LAK ΔSCF on r²SCAN geometries predicts that the nearest metal to an H on metal at an O vacancy holding one H (charge -1; with two electrons trapped on metals) in non-crystalline InGaZnO4 formed by cooling at 3 kelvin per picosecond (remark: not checked against measurements; a learned potential made the glass; without the cell's charged background, about 0.2 eV higher per unit of positive charge; most sites may ionize in a larger cell; most sites are probably less stable than at charge +1) has a core-level In 3d binding-energy shift (relative to its element's mean in the defect-free film, mean over 5 sites where that is In) of -0.17 eV, a core-level In 3d binding-energy shift (relative to its element's mean in the defect-free film, lowest of 5 sites where that is In) of -0.57 eV and a core-level In 3d binding-energy shift (relative to its element's mean in the defect-free film, highest of 5 sites where that is In) of 0.23 eV.